According to LDA, ordered InSe0.5S0.5 (space group #160) (remark: doubtful: it includes the strain energy of another functional's geometry) has an enthalpy of formation of -0.6 eV/atom. According to MACE-MPA-0 (machine-learned potential), PtNiGeSi (space group P4mm) has an enthalpy of formation of -0.4 eV/atom.